DFT results

compound	symmetry	system	functional	remark	result
N vacancy close to the interface between SiO2 and the underlying Si3N4	-	1.1 Å into the amorphous SiO2 from interface 1, at a site bonded to 3 Si, Fermi level at the VBM of amorphous Si3N4, against N2 molecules	HISS	one site in one model; the defect moves or rebonds away from this site; probably a metastable form; not converged with the cell's size; not checked against measurements	ΔHf (q = -1) 6.51 eV
gas-phase dissociative ionization e⁻ + AlMe(OMe)2 → Al(OMe)2 + CH3⁺ + 2 e⁻	-	-	PBE0-D3(BJ)//ωB97X-D3(BJ)	not checked against measurements	Eth (thermochemical, 0 K) 13.45 eV
N-doped amorphous In-Zn-O (one N_O, In:Zn = 1:3)	-	at an O site originally bonded to Zn at 1.95 Å, Zn at 1.99 Å, Zn at 2.04 Å, In at 2.08 Å	HSE06 hybrid DFT	a learned potential made the glass; not checked against measurements, and a related check on crystals missed; a single hole may be bound too weakly; one site in one model; may include the glass's own relaxation	(0/+1) donor level below the conduction band 0.31 eV; (-1/0) acceptor level below the conduction band 0.72 eV; (0/+1) donor level above the valence band 1.77 eV; (-1/0) acceptor level above the valence band 1.36 eV
the reaction Co(iPr-amd)2* + O* → Co(iPr-amd)* + CH3CH(CH3)NC(CH3)(O)NCH(CH3)CH3* on Co(0001)	-	iPr-amd: N,N'-diisopropylacetamidinate	RPBE//rev-vdW-DF2	this method puts whole depositions too far uphill	energy change of the surface reaction, each species adsorbed on its own 0.94 eV
elementary step Mo(NH2)(CO)* → Mo(NH)(CO)* + H* on β-Mo2N(001) (Mo/N termination)	-	-	r2SCAN+rVV10//rev-vdW-DF2	the same calculation in rev-vdW-DF2 missed its lab check	activation energy from the adsorbed reactant 1.33 eV
gaseous GeEtCl2	-	name: dichloro(ethyl)germanium	ωB97X-D3(BJ)	-	net atomic charge of germanium in the Hirshfeld scheme 0.35 e; ethyl ligand charge (Hirshfeld) -0.02 e; Hirshfeld charge per Cl atom -0.17 e; unpaired spin population on germanium from Hirshfeld analysis 0.63; ethyl ligand spin population from Hirshfeld analysis 0.16; per-atom Cl Hirshfeld spin population 0.10
IrH(PF3)4 adsorbed on the Ir(111) surface precovered with 5.0 × 10^14 P atoms/cm²	-	1.61 nm² cell	rev-vdW-DF2	-	longest Ir–P bond in the adsorbed species 2.25 Å; longest F–P bond in the adsorbed species 1.58 Å; length of the Ir–H bond in the adsorbed state 1.64 Å
NiAl (nickel monoaluminide)	Pm-3m, cubic	free-standing (110) nanofilm (thickness 0.4 nm), 2 atomic layers, 300 K, current along [001]	r2SCAN meta-GGA	not checked against measurements	ballistic conductance per unit width at E − EF = -0.2 eV 6.84 G₀/nm; ballistic conductance per unit width at E − EF = -0.1 eV 7.20 G₀/nm; ballistic conductance per unit width at E − EF = +0.1 eV 6.31 G₀/nm; ballistic conductance per unit width at E − EF = +0.2 eV 6.16 G₀/nm
isolated neutral Na–Ba atom pair	-	lowest electronic state found, relative to the separate atoms	scalar-relativistic ωB97M-V	not checked against measurements	V(r = 1.1 Å) 75.59 eV; V(r = 1.2 Å) 54.14 eV; V(r = 1.3 Å) 39.57 eV; V(r = 1.4 Å) 29.17 eV; V(r = 1.5 Å) 21.56 eV; V(r = 1.6 Å) 15.86 eV
aqueous cleavage of the P-O bond of [PH(O)2-OPH(O)2]²⁻ by water	-	3 further explicit waters, in pure water, associative path	r2SCAN-D4/SMD//B3LYP-D4	this method missed its lab check; the change with temperature is unreliable; continuum solvation is poor at so high a charge	log10 of the Eyring rate constant per bond (s⁻¹) in pure water at 80 °C -5.5; log10 of the Eyring rate constant per bond (s⁻¹) in pure water at 160 °C -3.5
dissociation of adsorbed MoBr4 into adsorbed MoBr3 and Br on Mo(321)	-	-	r2SCAN+rVV10//rev-vdW-DF2	this method puts whole depositions too far uphill	energy change of the surface reaction, each species adsorbed on its own -0.28 eV
(CH3)3CNH2/Cu(111) adsorption system	-	-	rev-vdW-DF2	this method missed its lab check on binding energies	ΔG of adsorption at 200 °C and a pressure of 10 Pa, harmonic adsorbate model 0.39 eV; ΔG of adsorption at 300 °C and a pressure of 10 Pa, harmonic adsorbate model 0.65 eV; ΔG of adsorption at 400 °C and a pressure of 10 Pa, harmonic adsorbate model 0.90 eV